Computed values

r2SCAN run on anticotunnite Li₂O (010), 7.7 Å thick film finished: electron affinity (EA) = 0.97 eV